Calculations on Pt8GeSi7 in Pm (-0.75% biaxial strain in the (010) plane) with PET-OMat-S (machine-learned potential) yield an elastic strain energy of 1.045 meV/atom and a mean in-plane stress (negative in compression) of -1.470 GPa.
Calculations on TaOTe in Pmn2_1 (pressure: 5 GPa) with r2SCAN meta-GGA yield a DOS near E_F (about ±0.2 eV) of 0.565 states/eV per atom.
With GLLB-SC, we obtain for cubic ZnIn2S4 a harmonic average of the effective mass of holes over crystal directions of 0.975 m₀.
Calculations on erniggliite (Tl2As2SnS6) (+2.4% biaxial strain in (0001), no Poisson relaxation) with r2SCAN meta-GGA yield an elastic strain energy of 10.48 meV/atom and a mean in-plane stress (negative in compression) of 2.634 GPa.
Calculations on a 2D sheet of GeAsSe (biaxially strained in plane by +1%) with DFT (PBEsol) yield a lowest zone-center optical phonon frequency (negative if imaginary) of 24.85 cm⁻¹.
With DFT (PBEsol), we obtain for Co2NiSi6 in Immm a V/N of 12.7 Å3/atom.
Calculations on ReNi4 in I4/m with r2SCAN meta-GGA (remark: doubtful: it includes the strain energy of another functional's geometry) yield a ΔE_f of -0.02 eV/atom.
Calculations on W2Mo2Se7Te in Pm with GFN1-xTB (tight binding) (remark: doubtful: it relaxed to a cell whose proportions differ from the given one's by over 8%) yield a harmonic average of the effective mass of holes over crystal directions of 0.606 m₀.